crystal  functional  remark  result
Sm2O2Te(101) [I4/mmm]/Si(100) [Fd-3m], lattice match 3  r2SCAN+rVV10  -  interfacial work of separation 0.906 J m-2; closest atomic contact across the interface 1.70 Å; interface dipole (ID) -2.59 eV
HfO2(001) [P42/nmc]/BaTiO3(100) [P4mm]  r2SCAN+rVV10  -  interfacial work of separation 1.60 J m-2; closest atomic contact across the interface 1.92 Å; interface dipole (ID) 0.717 eV
LaNbO4(010) [C2/c]/Cu3NbS4(110) [P-43m] junction  r2SCAN+rVV10 with HSE06 band edges  -  valence-band edge of LaNbO4 above that of Cu3NbS4 -2.82 eV; conduction-band edge of LaNbO4 above that of Cu3NbS4 -0.135 eV
ScGe(010) [Cmcm]/CuScS2(11-20) [P3m1]  r2SCAN+rVV10  -  closest atomic contact across the interface 2.56 Å; interface dipole (ID) -1.16 eV
MoP(10-10) [P-6m2] on Ca3SnO(100) [Pm-3m]  r2SCAN+rVV10 with HSE06 band edges  this method failed a lab check: a barrier's change between two metals on one substrate  Φ_Bn 0.749 eV; Φ_Bp -0.509 eV
Cs2O(10-14) [R-3m]/Nb2Se9(001) [P-1] junction  r2SCAN+rVV10 with HSE06 band edges  -  valence-band edge of Cs2O above that of Nb2Se9 -0.189 eV; conduction-band edge of Cs2O above that of Nb2Se9 0.591 eV
F-43m ScAuSn(110) on Fd-3m Si(110)  r2SCAN+rVV10 with HSE06 band edges  -  valence-band edge of ScAuSn above that of Si 0.468 eV; conduction-band edge of ScAuSn above that of Si -0.493 eV
GaN(11-20) [P63mc]/In2S3(001) [I41/amd] junction  r2SCAN+rVV10 with HSE06 band edges  -  valence-band edge of GaN above that of In2S3 0.402 eV; conduction-band edge of GaN above that of In2S3 1.67 eV